According to DD-RSH-CAM, the point defect Li_Cd in wurtzite cadmium sulfide has a distance between Li and its nearest neighbor S in the +1 charge state of 2.29 angstrom and an off-centre displacement of the Li atom at charge +1 of 0.46 angstrom.